crystal, symmetry, case, theory, computed band gap [eV]
MgInAl, P4/nmm, "(100) surface, 7.7 Å film", hybrid DFT (HSE06), 0.00
V7W2Mo2, "C2/m, monoclinic", -, hybrid DFT (HSE06), 0.00